DFT results

With r2SCAN+rVV10, we obtain for zinc- and titanium-codoped wurtzite AlN, with 8.33% and 8.33% of cation sites occupied, respectively (stress-free, one quasi-random Al40Zn4Ti4N48 cell) a stiffened longitudinal acoustic velocity along c of 10.03 km s⁻¹.
With r2SCAN-D4//ωB97X-D3(BJ), we obtain for the gas-phase electron-impact dissociative ionization WO2F2 + e⁻ → O⁺ + WOF2 + 2e⁻ (remark: not checked against measurements) a minimum energy thermochemically required for the reaction at 0 K of 21.13 eV.
With r2SCAN+rVV10, we obtain for a free-standing (001) slab of polar orthorhombic (Pca21) ZrO2 with 12 cation layers (polar axis c, with 1 × (F⁻ added on the positive face and O replaced by F on the negative face) per 27 Å² cell) (remark: not checked against measurements) a mean M–(μ_4-O) bond distance on the face with positive bound charge of 2.20 Å and a mean QTAIM charge of O with 4 nearest-neighbour cations at the polarisation's positive face of -1.36 e.
Calculations on an O atom (bonded to 1 In, 1 Ga and 2 Zn; 3.77 Å from the defect) at an O vacancy holding one H (charge -1; as H on metal; the missing O was bonded to 1 In, 1 Ga and 2 Zn; nearest metals Ga at 1.9 Å, In at 2.2 Å, Zn at 2.2 Å, Zn at 2.7 Å and Zn at 3.6 Å) in melt-quenched amorphous InGaZnO4 (quench rate 270 K/ps) with HSE06 on r2SCAN geometries (remark: such values missed their lab check; a learned potential made the glass; it may ionize in a larger cell; metals trap two of the electrons, and in HSE06 such forms are almost never as stable as charge +1) yield a ¹⁷O C_Q of -2.63 MHz.